Calculated properties

adsorbate-free β-Si₃N₄(10-10), C atom (in CH3; bonded to 3 H, and to Si of the surface; one of 2 alike) of reacted InMe3 (split into CH3In (on N) and 2 × CH3 (on Si)), areal coverage of 0.76 per square nanometer by HSE06 ΔSCF on r²SCAN+rVV10 geometries (remark: not checked against measurements; other products may be lower) -> core-level C 1s binding-energy shift (relative to C bonded to 3 H and In in gaseous InMe3) 1.00 eV
gaseous trimethylsilane (SiHMe3), C atom (bonded to 3 H and Si; one of 3 alike), one molecule in free space by all-electron r²SCAN ΔSCF on r²SCAN+rVV10 geometries -> core-level C 1s binding-energy shift (relative to C bonded to 4 H in gaseous CH4) -0.93 eV
h-boron nitride [P6₃/mmc], carbon-carbon pair (C_B–C_N), at the measured lattice, charge 0, atom: C with 1 C at 1.37 Å and 2 B at 1.50 Å, part of the defect by HSE06 ΔSCF on r²SCAN geometries (remark: such values missed their lab check) -> core-level C 1s binding-energy shift (relative to C on N's site at charge -1) 2.91 eV
hydrogen-terminated silicon (110) with one hydrogen atom on each outermost silicon atom, C atom (in C5H9O2; bonded to 3 H and C; one of 2 alike) of reacted acetylacetone (enol) (turned into C5H9O2 (with H from the slab, on Si)), areal coverage of 0.80 per square nanometer by HSE06 ΔSCF on r²SCAN+rVV10 geometries (remark: not checked against measurements; other products may be lower) -> core-level C 1s binding-energy shift (relative to C bonded to 3 H and C in gaseous Hacac, a mean over 2 such atoms) -1.59 eV
OH-terminated anatase TiO₂(001) (4.7 terminal OH nm⁻²), C atom (bonded to 3 H and C) of intact adsorbed EtCOOH, areal coverage of 0.78 per square nanometer by PBEsol ΔSCF on r²SCAN+rVV10 geometries (remark: not checked against measurements; the real surface's full reconstruction is left out) -> core-level C 1s binding-energy shift (relative to C bonded to 3 H and C in gaseous EtCOOH) -0.67 eV
hydroxylated wurtzite ZnO(0001) with a bridging OH density of 5.6 × 10¹⁴ cm⁻², C atom (bonded to O and Mo; one of 5 alike) of intact adsorbed Mo(CO)6, areal coverage of 0.92 per square nanometer by PBEsol ΔSCF on r²SCAN+rVV10 geometries (remark: not checked against measurements; the slab has an unscreened polarization field; a bond of the surface opens) -> core-level C 1s binding-energy shift (relative to C bonded to O and Mo in gaseous hexacarbonylmolybdenum) -3.66 eV
pristine am-Al₂O₃ surface, C atom (bonded to 3 H, and to Al of the surface) of intact adsorbed GaMe3, areal coverage of 0.90 per square nanometer by HSE06 ΔSCF on r²SCAN+rVV10 geometries (remark: not checked against measurements; one small patch, and a learned potential made the glass; partly dissociated, with a bond stretched by over 18%; at best metastable, as a reacted form is lower) -> core-level C 1s binding-energy shift (relative to C bonded to 3 H and Ga in gaseous GaMe3) 0.15 eV
SiO₂/4H-SiC stack with (0001) and (000-1) interfaces, C atom (bonded to 4 Si at 1.87 to 1.97 Å; 3.1 Å from the defect's centre; 1.3 Å into the 4H-SiC from the interface at the Si face (0001) of 4H-SiC) at a C vacancy (charge +2; 3.8 Å into the 4H-SiC from the interface at the Si face (0001) of 4H-SiC) in a stack by PBEsol ΔSCF on HSE06 geometries (remark: atoms' shifts narrowly missed their lab check; one small model of the interface) -> core-level C 1s binding-energy shift (relative to the same atom without the defect) 0.85 eV, initial-state part of the C 1s shift (relative to the same atom without the defect) 1.02 eV, final-state (screening) part of the C 1s shift (relative to the same atom without the defect) -0.17 eV
hydroxylated m-HfO₂(-111) slab with 2.3 singly coordinated and 2.3 bridge-bonded OH groups per nm² of surface, C atom (in C2H7N, which has no bond to the surface; bonded to 3 H and N; one of 2 alike) of reacted Hf(NMe2)4 (split into C6H18HfN3 (on Hf and O) and C2H7N (with H from the slab, with no bond to the surface)), areal coverage of 0.76 per square nanometer by HSE06 ΔSCF on r²SCAN+rVV10 geometries (remark: not checked against measurements; other products may be lower) -> core-level C 1s binding-energy shift (relative to C bonded to 3 H and N in gaseous Hf(NMe2)4, a mean over 8 such atoms) -0.14 eV
bare monoclinic-phase ZrO₂ (-111) substrate, C atom (bonded to 2 O and C, and to O of the surface) of intact adsorbed EtCOOH, areal coverage of 0.75 per square nanometer by PBEsol ΔSCF on r²SCAN+rVV10 geometries (remark: not checked against measurements; at best metastable, as a reacted form is lower; a bond of the surface opens) -> core-level C 1s binding-energy shift (relative to C bonded to 2 O and C in gaseous EtCOOH) -0.85 eV
bare Rh(111), C atom (bonded to H, 2 C and Pt) of intact adsorbed Pt(MeCp)Me3, coverage 1.01 per nm² by RPBE ΔSCF on r²SCAN+rVV10 geometries (remark: not checked against measurements; partly dissociated, with a bond stretched by over 18%) -> core-level C 1s binding-energy shift (relative to C bonded to H, 2 C and Pt in gaseous Pt(MeCp)Me3, 1.43, 1.43 and 2.33 Å from its heavy neighbours, after adding the adsorbate-free surface's work function) -1.46 eV
4H-silicon carbide, gallium-nitrogen pair (Ga_Si–N_C), 4H polytype, charge 0, on the Si site with 4 C at 1.89 to 1.90 Å and the C site with 4 Si at 1.88 to 1.90 Å, atom: C with 3 Si at 1.85 to 1.86 Å and 1 Ga at 1.97 Å, 2.0 Å from the defect by HSE06 ΔSCF on r²SCAN geometries (remark: such values missed their lab check) -> core-level C 1s binding-energy shift (relative to the same site in the perfect crystal) -0.44 eV, core-level C 1s binding-energy shift (relative to the mean over C's sites in the perfect crystal) -0.42 eV